Task: estimate the DD-RSH-CAM result for a hydrogen interstitial in Zn$_{4}$SeS$_{3}$ (P-43m, no. 215) (an ordered alloy).
Answer: shortest H–S separation, defect charge +1 1.34 angstrom and shortest H–Zn separation, defect charge -1 1.90 angstrom